1. Sn2Pb6Se5TeS2 (Pm, #6): DFT-PBE (remark: doubtful: it includes the strain energy of another functional's geometry) mixing energy relative to Sn2Pb6Se5Te3 and Sn2Pb6Se5S3 in the Pm structure 10.91 meV/atom
2. Sn2Pb6Se5Te2S (Pm, #6): DFT-PBE (remark: doubtful: it includes the strain energy of another functional's geometry) mixing energy relative to Sn2Pb6Se5Te3 and Sn2Pb6Se5S3 in the Pm structure 9.584 meV/atom